DFT results

BaPtI6 [R-3, No. 148]
functional: r2SCAN meta-GGA
density: 5.45 g/cm³
energy above competing phases: 98 meV/atom
cohesive energy: 2.72 eV/atom